Calculated properties

r2SCAN+U+rVV10 predicts that NiMnI₄ [R3̄m] has a spin splitting between the valence band edges of 0.31 eV and a spin splitting between the conduction band edges of 1.06 eV.

r2SCAN+rVV10 gives Cs₂Se₃S₂ [C2/m] an atomic volume of 34.6 A^3/atom.

r²SCAN gives C15 HfCo₂ [Fd3̄m] a Hf 5d electron count per atom (filled states) of 3.2, an occupied Hf 5d band centre relative to EF of -2.81 eV, a Co 3d electron count per atom (filled states) of 7.8 and an occupied Co 3d band centre relative to EF of -2.53 eV.

r²SCAN predicts that MgZn₅ [Cmmm] has a L* (CIELAB colour) of 94, an a* coordinate in CIELAB color space of 3, a b* of 4 and a CIELAB chroma C* of 5.

r²SCAN gives ZrNbGeC [P3̄m1] a maximum ρλ over the transport axes of 27.1 ×10⁻¹⁶ Ω m².

r²SCAN predicts that BaAu₄Al₈Si [P4mm] has a G-modulus of 49.2 GPa, an E-modulus of 126 GPa, a Poisson ratio (ν) of 0.28, a ρ of 7.17 g/cm³, a K of 96.1 GPa and a universal anisotropy of 0.27.

r2SCAN+U predicts that CuMg₄O₅ [I4/mmm] has a μ0M of 0.12 T and a spin polarization ratio at the Fermi level of -100 %.

r²SCAN predicts that Sr₃Al₂Ge₂ [C2/m] has an atomic volume of 28.8 A^3/atom.

r²SCAN gives Ca₂LaBiO₆ [P2₁/c] a C46 of 0.8 GPa.

r2SCAN+rVV10 gives AgSn3Se6 [R3] a shortest Ag–Se bond length of 2.54 Å and a shortest Sn–Se bond length of 2.70 Å.

r2SCAN+rVV10 gives CsKMoSe₄ [P2₁/m] an electron effective mass of 2.10 m0.

r²SCAN gives Ti₉In₂Ga [P4/mmm] a real relative permittivity (n² − k²) at 633 nm of -6.7 and an Im(ε) at 633 nm of 26.

r²SCAN predicts that Ti₄Ir₂Pd₃ [C2/m] has an atomic volume of 15.2 A^3/atom.

r2SCAN+rVV10 gives AgBi2Se3Cl [P21/m] an average Bader volume of Ag of 18.5 Å³, an average Bader volume of Bi of 24.0 Å³, an average Bader volume of Se of 27.8 Å³ and an average Bader volume of Cl of 28.2 Å³.

r²SCAN gives SrYAuSe₂S [Cmcm] an average net Bader charge per Sr atom of 1.55 e, an average net Bader charge per Y atom of 1.98 e, an average net Bader charge per Au atom of -0.19 e, an average net Bader charge per Se atom of -1.12 e and an average net Bader charge per S atom of -1.11 e.

r²SCAN gives CaIrGe [P2₁/c] an atomic volume of 19.9 A^3/atom.

r2SCAN+U gives Y2CuB4O10 [P21/c] a net magnetic moment μ of 0.06 μB per atom.

r²SCAN gives Ba₂Pt₃AgGe₄ [P4̄m2] a width of the energy range where the principal components of Re ε differ in sign of 0.00 eV and a mean imaginary part of the interband dielectric function from 800 to 2500 nm of 34.

r²SCAN gives MoPt₁₂Al₃ [P4/mmm] a DOS at the Fermi level (SOC included) of 0.49 per eV per atom.

r2SCAN+rVV10 predicts that Ba₂LaAlTe₅ [Cmc2₁] has a G-modulus of 16.1 GPa, an E-modulus of 41.2 GPa, a Poisson ratio (ν) of 0.28, a ρ of 5.41 g/cm³, a K of 30.6 GPa and a universal anisotropy of 0.95.

r2SCAN+rVV10 gives CsRbGd₂S₄ [P6̄m2] an in-plane electron effective mass m*ab of 0.57 m0 and an effective electron mass in the c direction of 0.70 m0.

r2SCAN+U gives La₄FeGa₃O₁₂ [P1̄] an electric field gradient (EFG) Vzz at iron nuclei of -0.74 ×10²¹ V/m² and a Fe-site field-gradient asymmetry parameter of 0.27.

r2SCAN+rVV10 gives Pd₃AuTe₆ [R3] a Pd 4d projected DOS at the Fermi level (states/eV per Pd atom) of 0.31, an Au 5d projected DOS at the Fermi level (states/eV per Au atom) of 0.22, a Te 5s projected DOS at the Fermi level (states/eV per Te atom) of 0.033 and a Te 5p projected DOS at the Fermi level (states/eV per Te atom) of 0.59.

r²SCAN gives Y₃Ni₄Ge₂Si₂ [Immm] an Y 4d projected DOS at the Fermi level (states/eV per Y atom) of 0.46, a Ni 3d projected DOS at the Fermi level (states/eV per Ni atom) of 0.47, a Ge 4s projected DOS at the Fermi level (states/eV per Ge atom) of 0.013, a Ge 4p projected DOS at the Fermi level (states/eV per Ge atom) of 0.33 and a Si 3p projected DOS at the Fermi level (states/eV per Si atom) of 0.31.